Calculated properties

formula	case	functional	remark	interatomic potential at 0.8 Å [eV]	interatomic potential at 0.9 Å [eV]	interatomic potential at 1 Å [eV]	interatomic potential at 1.1 Å [eV]	interatomic potential at 1.2 Å [eV]	interatomic potential at 1.3 Å [eV]
isolated neutral Sr–Ba atom pair	lowest potential curve found, separated-atom asymptote set to zero	scalar-relativistic Hartree-Fock	not checked against measurements	637.3	416.6	285.4	200.8	143.2	102.8